Calculated properties

Q: What does HSE06-D3(BJ)//r2SCAN+rVV10 give for the etch step (*Si)SiHCl2 → *SiH + SiCl2(g) (SiCl2 leaving) on H-covered Si(111) with one adatom bound to each topmost Si (cell area 1.15 nm²) (remark: its k-points omit Γ, so the gap may be too wide)?
A: The lowest unoccupied level of the slab (after the step, with any gaseous product gone, relative to vacuum) is -3.42 eV.